RuAgKF6 [P312, #149], neutral native Ag interstitial, 27-atom cell | r²SCAN | total spin magnetic moment of the cell 5 μ_B | largest single-site spin moment (m_max) 1.134 μ_B
Mg2Ge3O8 [P63mc], Cu substituting for Mg (4-fold site), 1 in 4 | r2SCAN+D3(BJ)-ATM | total spin magnetic moment of the cell 1 μ_B | largest single-site spin moment (m_max) 0.649 μ_B